DFT results

V$_{2}$Pd$_{9}$Au (space group P4/mmm, #123) was studied in r²SCAN, where its sizes of spin moments (with spin-orbit coupling, V) equals 1.56 μB.